First-principles data

| Crystal | System | Functional | Remark | ¹⁷O quadrupole coupling C_Q (eQV_zz/h) [MHz] | Asymmetry parameter η of the electric field gradient tensor |
|---|---|---|---|---|---|
| amorphous InGaZnO4 of low density (5.24 g/cm³) | O atom (neighbours Zn at 1.91 Å (which has 3 O), Ga at 1.91 Å (3 O), Zn at 1.92 Å (4 O), Zn at 2.11 Å (4 O); 2.74 Å from the defect) at an O vacancy (charge 0; the missing O was bonded to 1 In, 1 Ga and 1 Zn; nearest metals In at 1.4 Å, Ga at 1.4 Å, Zn at 2.6 Å, Zn at 3.4 Å and Zn at 3.5 Å) | LAK on r2SCAN geometries | such values missed their lab check; a learned potential made the glass | -1.87 | 0.74 |